Compound	Symmetry	expt.	Method	Remark	Result
NaTbSnCl$_{6}$	P$\bar{3}$1c	-	HSE06	4f levels left out	calculated E$_{g}$^dir 4.38 eV; calculated E$_{g}$ (with SOC) 4.04 eV; calculated direct band gap with SOC 4.16 eV
RbNa$_{2}$AlF$_{6}$	P2$_{1}$/c	-	HSE06	-	calculated E$_{g}$^dir 8.76 eV; calculated E$_{g}$ (with SOC) 8.69 eV
SiBCNH$_{3}$Cl$_{5}$	P2$_{1}$/m	-	r2SCAN+rVV10	-	calculated E$_{g}$^dir 5.55 eV
Ba$_{2}$(HF$_{2}$)(PF$_{6}$)F$_{2}$	P$\bar{1}$	-	HSE06	-	calculated E$_{g}$^dir 8.38 eV; calculated E$_{g}$ (with SOC) 8.37 eV
Cd4GeSe6	Cc	band gap = 1.77 eV (single crystal, direct, photocurrent quantum yield spectra)	HSE06	-	calculated E$_{g}$^dir 1.66 eV; calculated E$_{g}$ (with SOC) 1.60 eV
ReGaSi	P4/nmm	-	r2SCAN	-	calculated E$_{g}$^dir 0.94 eV; calculated E$_{g}$ (with SOC) 0.27 eV
BaSr$_{2}$WN$_{4}$	Pbca	-	HSE06	-	calculated E$_{g}$^dir 3.38 eV; calculated E$_{g}$ (with SOC) 3.38 eV; calculated direct band gap with SOC 3.38 eV
La6IrBr11	C2/m	-	r2SCAN+rVV10	-	calculated E$_{g}$^dir 0.76 eV; calculated E$_{g}$ (with SOC) 0.77 eV
KCeTe$_{2}$	R$\bar{3}$m	-	HSE06	-	calculated E$_{g}$^dir 2.38 eV
Rb$_{2}$Ba$_{6}$Sb$_{5}$HO	I4/mcm	-	r2SCAN+rVV10	-	calculated E$_{g}$^dir 1.19 eV; calculated E$_{g}$ (with SOC) 1.06 eV
K$_{4}$Nb$_{2}$O$_{7}$	C2/m	-	r2SCAN	-	calculated E$_{g}$^dir 4.61 eV
ErMnO3	Pnma	ErMnO3 (hexagonal, P63cm): band gap = 1.6 eV (approximate value, p-type)	HSE06	4f levels left out	calculated E$_{g}$^dir 1.96 eV
Na$_{2}$MnI$_{2}$Br$_{2}$	Cmmm	-	HSE06	-	calculated E$_{g}$^dir 3.71 eV; calculated E$_{g}$ (with SOC) 3.65 eV
Tl$_{4}$Ba$_{3}$O$_{9}$	R3	-	HSE06	-	calculated E$_{g}$^dir 0.98 eV; calculated E$_{g}$ (with SOC) 0.93 eV; calculated direct band gap with SOC 0.93 eV
Zr$_{2}$RhIrAs$_{2}$	Pm	-	r2SCAN	-	calculated E$_{g}$^dir 1.13 eV; calculated E$_{g}$ (with SOC) 1.01 eV
Ca4PBr5	C2/m	-	r2SCAN+rVV10	-	calculated E$_{g}$^dir 2.35 eV
W2MoSe2S4	P-6m2	-	HSE06	-	calculated E$_{g}$^dir 1.59 eV; calculated E$_{g}$ (with SOC) 1.43 eV; calculated direct band gap with SOC 1.45 eV
C$_{12}$H$_{10}$ClN$_{3}$O$_{4}$	P$\bar{1}$	-	HSE06	-	calculated E$_{g}$^dir 3.05 eV; calculated E$_{g}$ (with SOC) 3.03 eV
Ca$_{2}$PdF$_{6}$	Cmce	-	HSE06	-	calculated E$_{g}$^dir 3.83 eV; calculated E$_{g}$ (with SOC) 3.74 eV
K$_{5}$PuO$_{6}$	C2/m	-	HSE06	-	calculated E$_{g}$^dir 3.56 eV
reznitskyite (CaMgVO$_{4}$F)	-	-	HSE06	-	calculated E$_{g}$^dir 5.50 eV; calculated E$_{g}$ (with SOC) 5.49 eV
Ba5PtAs2O	Cmc21	-	HSE06	-	calculated E$_{g}$^dir 1.29 eV; calculated E$_{g}$ (with SOC) 1.19 eV; calculated direct band gap with SOC 1.21 eV
Li$_{3}$InBr$_{6}$	C2/c	-	HSE06	-	calculated E$_{g}$^dir 3.98 eV; calculated E$_{g}$ (with SOC) 3.84 eV
Y$_{5}$V$_{2}$O$_{12}$	C2/m	-	HSE06	-	calculated E$_{g}$^dir 1.91 eV